Simulation summary

hexagonal intermetallic LaScGa4 [P6/mmm] | r²SCAN | Fermi-level density of states: 0.57 per eV per atom
tetragonal intermetallic Rh9IrZn2 [P4/mmm] | r²SCAN | bare conduction-electron plasma energy E_p: 4.84 eV | lowest principal unscreened plasma frequency: 3.84 eV | energy of the lowest-lying plasmon: 22.29 eV | negative of the ratio of the real to the imaginary part of the permittivity at 633 nm: 0.91 | solar absorptance α_s (opaque): 22 % | visible light transmittance of a 10 nm film: 13 %